Simulation summary

* ordered Ge₁.₅Si₁.₅N₄ (R3), +1.5% biaxial strain in the (0001) plane, other dimensions held: GGA-PBEsol theoretical minimum direct band gap 2.723 eV
* Hg₂Sn₄S₃Te₃ (Pm), at 4 GPa: GGA-PBEsol theoretical minimum direct band gap 0.419 eV
* Sc₂LiNaS₄ (P3m1), -1.5% biaxial strain in the (0001) plane: sX-LDA theoretical minimum direct band gap 3.255 eV
* C₃₆H₃₀N₄ (P-1), at 2 GPa: B1WC theoretical minimum direct band gap 1.435 eV
* Cs2Rb2HgSb2 (R-3m), +2% biaxial strain in the (0001) plane, other dimensions held: r²SCAN theoretical minimum direct band gap 1.134 eV
* AlGa₃P₃As (Pmm2): HSE06 theoretical minimum direct band gap 2.230 eV
* GeBiSbTe4, sheet: GW (G0W0 from r²SCAN) theoretical minimum direct band gap 0.951 eV
* Al₂Ga₂PAs₃ (P3m1): GGA-PBEsol theoretical minimum direct band gap 1.085 eV
* tin(II) oxalate (C2/c), -0.5% biaxial strain in the (001) plane: HSE06 theoretical minimum direct band gap 3.746 eV
* AuCs₃Ge₄ (Pmmn), +2.4% biaxial strain in the (001) plane, other dimensions held: r²SCAN theoretical minimum direct band gap 1.197 eV
* Ti₃Si₄C₇ (R3m), +2.4% biaxial strain in the (0001) plane: HSE06 theoretical minimum direct band gap 2.041 eV
* ZrHf₂Ba₂O₈ (C2/m): LDA theoretical minimum direct band gap 4.087 eV
* Hg₄CdMgS₆ (Cm), +1.6% uniaxial strain along [100]: GGA-PBEsol theoretical minimum direct band gap 0.322 eV
* NiSrSO₆ (P312): HSE06 theoretical minimum direct band gap 3.099 eV
* ZrHf₂Sr₂O₈ (C2/m): TASK theoretical minimum direct band gap 5.649 eV
* bismuth oxyfluoride (R-3m), +3% shear strain between [1-100] and [0001]: HSE06+D3 theoretical minimum direct band gap 4.471 eV, E_strain 1.519 meV/atom, shear component of the stress tensor 1.002 GPa [experiment: unstrained BiOF (P4/nmm): band gap 3.4 eV]